DFT results

Q: What does GGA-PBE give for Ce7Ni3 (P63mc, no. 186)?
A: The isotropic shear modulus is 17.1 GPa, the Young's modulus (isotropic average) is 46.1 GPa, the Poisson's ratio of a randomly oriented polycrystal is 0.350, the single-crystal elastic constant C11 is 71.8 GPa, the single-crystal elastic constant C12 is 39.8 GPa and the single-crystal elastic constant C13 is 39.0 GPa.